First-principles data

| Compound | Space group | Method | Shear modulus of elasticity [GPa] | Young's modulus of elasticity [GPa] |
|---|---|---|---|---|
| TmIn3 | Pm-3m | DFT-PBE | 21.9 | 58 |
| BaPb2IF5 | P4/nmm | DFT-r2SCAN | 16 | 43 |
| cesium nitrate (CsNO3) | R3m | r²SCAN+rVV10 | 6 | 17 |
| Eu2CdN2 | I4/mmm | DFT-r2SCAN | 57 | 140 |